Computed values

Within HSE, the inner-shell 3d5/2 electrons of Zr atoms in FeB-type zirconium monogermanide is found to have a binding energy from the Fermi level of 178.48 eV.